According to r2SCAN, an In atom (with a share of the trapped electrons; neighbours O at 2.13, 2.23 and 2.30 Å; nearest metal Zn at 2.82 Å; 4.48 Å from the defect) at interstitial H (charge -1; as a hydroxyl; nearest metals Zn at 2.3 Å, Zn at 2.4 Å, Ga at 3.0 Å, In at 3.0 Å and Zn at 3.0 Å) in underdense amorphous InGaZnO4 of density 5.53 g/cm³ (remark: such values missed their lab check, which had only other elements; a learned potential made the glass; metals trap two of the electrons, and in HSE06 such forms are almost never as stable as charge +1; includes a lasting rearrangement of the glass; the sign means little, as η is near 1) has a QCC C_Q for In-115 of -311 MHz and an EFG asymmetry parameter η of 0.96.